DFT results

Crystal & Space group & System & Theory & Remark & Result \\
\hline
Ni2CoHfSi4 & Pm & uniaxial ε_[100] = +1.6%, ε⊥ = 0 & PBE & - & mean nearest-neighbor separation 2.361 Å; shortest Hf nearest-neighbour distance 2.736 Å; maximum distance from Hf to its first-shell neighbors 3.448 Å \\
AlGaInP3 & P3m1 & ε_biax = +3% in the (0001) plane, all other strains zero & revPBE & - & theoretical electronic band gap 0.97 eV \\
TiHfPb2O6 & Fm-3m & ε_biax = -2.25% in the (001) plane & HSE06 & doubtful: the step to a band edge, which was taken from another method's bands, may not hold here & theoretical electronic band gap 3.84 eV \\
cubic barium tin oxide & Pm-3m & ε_[111] = -1%, uniaxial & rigid-ion Morse (force field) & - & E_strained − E_unstrained 1.069 meV/atom; longitudinal stress in uniaxial tension (+) or compression (−) -2.440 GPa \\